With MS1, we obtain for a neutral Ba self-interstitial in ordered BaGa1.5Al0.5 in Fmmm (calculated in a cell of 24 atoms) a density of states within about 0.4 eV of the Fermi level of 0.507 states/eV per atom.
With r2SCAN meta-GGA, we obtain for an ordered Hf0.5Zr0.5SnS4(100) slab in I-4m2 (slab thickness = 4.2 Å) a calculated band gap of 1.78 eV.
Calculations on a (100) surface slab of WRh2Co (t_film ≈ 8 Å, surface ∥ parent {0001}_hex) with GAM yield a net moment of 0.30 μB/atom.
Calculations on a neutral Ti vacancy defect in CaLaTi2O6 in R32 (calculated in a cell of 40 atoms) with DFT-LDA yield a density of states within about 0.4 eV of the Fermi level of 0.000 states/eV per atom.
Calculations on a (100) surface slab of Pt4NiCu5 (~13 Å thick, indexed on the ordered crystal's axes) with HSE06 hybrid DFT yield a calculated band gap of 0.00 eV.
Calculations on S substituting for Br in NbBr2I2 in Immm (1 in 12) with r2SCAN+D3(BJ)-ATM yield a net spin moment of the cell of 1 μB and a largest spin moment on one atom of 0.534 μB.
Calculations on the (110) surface of Ba3Au in Cmcm (12.6 Å film) with TM yield a work function of 2.43 eV.
With MACE-MPA-0 (machine-learned potential), we obtain for Ir2Cu3 in R-3m a shear modulus (Hill average) of 87.85 GPa, a Young's modulus (Hill average) of 230.6 GPa, an elastic constant C11 of 386.6 GPa, an elastic constant C12 of 161.7 GPa, an elastic constant C13 of 118.0 GPa and an elastic constant C33 of 302.1 GPa.